Calculated properties

According to DFT (PBEsol), LaCu2Si2 (space group I4/mmm, #139) (remark: not checked against measurements) has a square of the intraband plasma energy along the a axis of 24.2 eV² and a cc component of the squared intraband plasma frequency, (ħω_p,cc)² of 25.0 eV². According to r2SCAN meta-GGA, LuAlSi (space group Cmcm, #63) (remark: not checked against measurements) has a square of the intraband plasma energy along the a axis of 29.3 eV², a b-axis Drude plasma energy squared of 11.6 eV² and a cc component of the squared intraband plasma frequency, (ħω_p,cc)² of 20.7 eV².